Simulation summary

Formula & System & Functional & Remark & Result \\
\hline
aqueous Ge-O scission with HF as the etching species (Ge(OH)3-OSiH3 cluster for SiGe oxide) & 2 additional explicit water molecules, 1 M etchant, associative mechanism & r²SCAN-D4/SMD//B3LYP-D4 & this method missed its lab check & Gibbs energy change ΔG for forming the prereaction complex from the separated reactants at 25 °C 17.2 kJ mol⁻¹; Gibbs free energy of the first transition state (Ge-F bond formation and H transfer) relative to the separated reactants at 25 °C 24.8 kJ mol⁻¹; Gibbs free energy of the first intermediate (adduct) relative to the separated reactants at 25 °C 15.2 kJ mol⁻¹; relative free energy at 25 °C of the adduct formed as the second intermediate, with the sum of the isolated reactants set to zero 13.8 kJ mol⁻¹; TS3 free energy vs. free reactants (Ge-O bond rupture, 25 °C) 23.3 kJ mol⁻¹; free energy of the product complex with respect to the isolated reactants at 25 °C 16.2 kJ mol⁻¹ \\
the aqueous cleavage of the Si-Ge bond of Si(GeH3)(OH)F-GeH3 (a cluster model of SiGe) by water & 3 further explicit waters, in pure water, associative path & r²SCAN-D4/SMD//B3LYP-D4 & this method missed its lab check & Gibbs energy change ΔG for forming the prereaction complex from the separated reactants at 25 °C 6.6 kJ mol⁻¹; Gibbs free energy of the first transition state (Si-O bond formation and 2 H transfers) relative to the separated reactants at 25 °C 46.5 kJ mol⁻¹; Gibbs free energy of the first intermediate (adduct) relative to the separated reactants at 25 °C 50.1 kJ mol⁻¹; ΔG‡(TS2) with respect to the separated reactants for Si–Ge bond scission at 25 °C 59.6 kJ mol⁻¹; G_rel of intermediate 2 after bond scission and attachment of a new group to the center (25 °C, reference: separated reactants) 32.9 kJ mol⁻¹; ΔG‡ of TS3 (step with 2 H transfers) with respect to the separated reactants at 25 °C 29.8 kJ mol⁻¹ \\
breaking of the Sn-O bond in a cluster model of SnO, Sn(OH)-OSnOH, by HF with H3O⁺ participation in the aqueous phase & 3 more waters included explicitly, 1 mol dm⁻³ etchant with its components already associated, metal first takes up the new ligand & ωB97M-V/C-PCM//B3LYP-D4 & this method missed its lab check; includes the metal's uptake of water; the metal may hold too few waters; forms with a further bridge, which can be much lower, were left out & Gibbs energy change ΔG for forming the prereaction complex from the separated reactants at 25 °C -142.1 kJ mol⁻¹; ΔG‡(TS1) vs. separated reactants (Sn–F formation, 25 °C) -125.9 kJ mol⁻¹; intermediate free energy referenced to the free reactants (bond not yet broken, entering group other than water bonded to the metal, 25 °C) -176.3 kJ mol⁻¹; free energy of the product complex with respect to the isolated reactants at 25 °C -155.6 kJ mol⁻¹ \\
H2O2/HCl oxidation of the Ge-Ge bond in GeH(OH)2-GeH3, a cluster model of germanium, in water & 3 extra waters included explicitly, relative to the preassociated etchant at 1 M, multistep oxidation path & PBE0-D3(BJ)/SMD//B3LYP-D4 & this method missed its lab check & Gibbs energy change ΔG for forming the prereaction complex from the separated reactants at 25 °C 3.2 kJ mol⁻¹; Gibbs free energy of the first transition state (Ge-O bond formation and 2 H transfers) relative to the separated reactants at 25 °C 63.5 kJ mol⁻¹; Gibbs free energy of the intermediate (adduct) relative to the separated reactants at 25 °C 36.8 kJ mol⁻¹; Gibbs free energy of TS2 (Ge–O formation, Ge–Ge and O–O cleavage, H transfer) relative to the separated reactants at 25 °C 116.0 kJ mol⁻¹; free energy of the product complex with respect to the isolated reactants at 25 °C -364.7 kJ mol⁻¹ \\
Si–H bond of the SiGe model cluster Si(GeH3)3–H oxidized by aqueous CH3C(O)OOH in the presence of HF & extra explicit H2O: 3, etchant: 1 M and preassociated, oxidation: single-step & ωB97M-V/SMD//B3LYP-D4 & this method missed its lab check & Gibbs energy change ΔG for forming the prereaction complex from the separated reactants at 25 °C 17.2 kJ mol⁻¹; ΔG‡ vs separated reactants (Si–O and H–O formation, Si–H and O–O cleavage, transfer of 4 H, 25 °C) 139.5 kJ mol⁻¹; free energy of the product complex with respect to the isolated reactants at 25 °C -382.7 kJ mol⁻¹ \\
the aqueous oxidation of the Si-Si bond of Si(SiH3)F2-SiH3 (a cluster model of silicon) by HO2⁻ & 1 further explicit water, etchant at 1 mol/L, multistep oxidation & ωB97M-V/C-PCM//B3LYP-D4 & this method missed its lab check; with so few waters the separated reactants lie too high, so the etchant seems too reactive & Gibbs energy change ΔG for forming the prereaction complex from the separated reactants at 25 °C 13.6 kJ mol⁻¹; Gibbs free energy of the first intermediate (adduct) relative to the separated reactants at 25 °C -7.8 kJ mol⁻¹; ΔG of TS2 relative to the separated reactants (Si–O formation and Si–O cleavage, 25 °C) -6.8 kJ mol⁻¹; ΔG of INT2 relative to the separated reactants (bond intact, 25 °C) -24.3 kJ mol⁻¹; Gibbs energy of the third transition state relative to the separated reactants (Si-O forms and Si-O breaks, 25 °C) -14.7 kJ/mol; G_rel of the 3rd intermediate (adduct, T = 25 °C, zero at isolated reactants) -76.1 kJ mol⁻¹ \\
the aqueous cleavage of the Si-N bond of Si(CH3)(NH2)2-NHSiH3 (a cluster model of SiCN) by OH⁻ with N(CH3)4⁺ & 3 further explicit waters, etchant at 1 mol/L, its parts already together, associative path & r²SCAN-D4/SMD//B3LYP-D4 & this method missed its lab check & Gibbs energy change ΔG for forming the prereaction complex from the separated reactants at 25 °C 21.4 kJ mol⁻¹; ΔG‡(TS1) vs. separated reactants (Si–O formation, 25 °C) 69.8 kJ mol⁻¹; Gibbs free energy of the intermediate (adduct) relative to the separated reactants at 25 °C 42.4 kJ mol⁻¹; free energy of the second transition state (Si–N bond breaking and hydrogen transfer) with respect to the isolated reactants at 25 °C 58.5 kJ mol⁻¹; free energy of the product complex with respect to the isolated reactants at 25 °C -23.5 kJ mol⁻¹ \\
B(OH)2-OSi(OH)3 + F⁻ reaction in water (B-O cleavage, borosilicate glass cluster model) & 4 additional explicit water molecules, 1 M etchant, associative mechanism & PBE0-D3(BJ)/SMD//B3LYP-D4 & this method missed its lab check & Gibbs energy change ΔG for forming the prereaction complex from the separated reactants at 25 °C -0.2 kJ mol⁻¹; ΔG‡(TS1) vs. separated reactants (B–F formation, 25 °C) 20.9 kJ mol⁻¹; Gibbs free energy of the intermediate (adduct) relative to the separated reactants at 25 °C -11.8 kJ mol⁻¹; ΔG‡(TS2) with respect to the separated reactants for B–O bond scission at 25 °C 52.2 kJ mol⁻¹; free energy of the product complex with respect to the isolated reactants at 25 °C -1.6 kJ mol⁻¹ \\
rupture of the Si–N bond of Si(NHSiH3)(NH2)2-NHSiH3 (a molecular model of silicon nitride) by the HF2⁻ anion together with the NH4⁺ cation in water & 3 extra explicit H2O, [preassociated etchant] = 1 M, associative mechanism & PBE0-D3(BJ)/SMD//B3LYP-D4 & this method missed its lab check & Gibbs energy change ΔG for forming the prereaction complex from the separated reactants at 25 °C 4.2 kJ mol⁻¹; ΔG‡(TS1) vs. separated reactants (Si–F formation, 25 °C) 23.4 kJ mol⁻¹; Gibbs free energy of the first intermediate (adduct) relative to the separated reactants at 25 °C -40.0 kJ mol⁻¹; relative Gibbs energy of TS2 (hydrogen transfer, 25 °C, separated reactants as zero) -29.0 kJ mol⁻¹; relative free energy at 25 °C of the adduct formed as the second intermediate, with the sum of the isolated reactants set to zero -30.0 kJ mol⁻¹; ΔG(isolated reactants → TS3) at 25 °C with the Si-F bond forming in TS3 7.8 kJ mol⁻¹ \\
Si–O bond cleavage in Si(OH)2F-OSi(OH)3 (a cluster model of SiO2) by HF in aqueous solution & 2 additional explicit water molecules, 1 M etchant, associative mechanism & LC-ωPBE-D3(BJ)/SMD//B3LYP-D4 & this method missed its lab check & Gibbs energy change ΔG for forming the prereaction complex from the separated reactants at 25 °C 17.9 kJ mol⁻¹; Gibbs free energy of the first transition state (Si-F bond formation and H transfer) relative to the separated reactants at 25 °C 46.3 kJ mol⁻¹; Gibbs free energy of the first intermediate (adduct) relative to the separated reactants at 25 °C 33.6 kJ mol⁻¹; relative Gibbs energy of TS2 (hydrogen transfer, 25 °C, separated reactants as zero) 42.9 kJ mol⁻¹; relative free energy at 25 °C of the adduct formed as the second intermediate, with the sum of the isolated reactants set to zero 37.4 kJ mol⁻¹; TS3 free energy vs. free reactants (Si-O bond rupture, 25 °C) 44.9 kJ mol⁻¹ \\
aqueous cleavage of the Si-N bond of Si(SiH3)3-NHSiH3 (a cluster model of silicon-rich nitride) by HF with H3O⁺ & 3 extra explicit H2O, [preassociated etchant] = 1 M, associative mechanism & PBE0-D3(BJ)/SMD//B3LYP-D4 & this method missed its lab check & Gibbs energy change ΔG for forming the prereaction complex from the separated reactants at 25 °C 12.3 kJ mol⁻¹; Gibbs free energy of the first transition state (Si-F bond formation and 2 H transfers) relative to the separated reactants at 25 °C 24.5 kJ mol⁻¹; Gibbs free energy of the intermediate (adduct) relative to the separated reactants at 25 °C 6.1 kJ mol⁻¹; free energy of the product complex with respect to the isolated reactants at 25 °C -29.4 kJ mol⁻¹ \\
In–N bond cleavage in In(OH)2(H2O)-NH2 (a cluster model of InN) by HCl in aqueous solution & 3 more waters included explicitly, 1 mol dm⁻³ etchant with its components already associated, metal first takes up the new ligand & LC-ωPBE-D3(BJ)/SMD//B3LYP-D4 & this method missed its lab check; includes the metal's uptake of water; the metal may hold too few waters & Gibbs energy change ΔG for forming the prereaction complex from the separated reactants at 25 °C -52.7 kJ mol⁻¹; ΔG‡(TS1) vs. separated reactants (In–Cl formation, 25 °C) -31.2 kJ mol⁻¹; intermediate free energy referenced to the free reactants (bond not yet broken, entering group other than water bonded to the metal, 25 °C) -74.3 kJ mol⁻¹; ΔG‡(TS2) with respect to the separated reactants for In–N bond scission at 25 °C -23.4 kJ mol⁻¹; free energy of the product complex with respect to the isolated reactants at 25 °C -51.0 kJ mol⁻¹ \\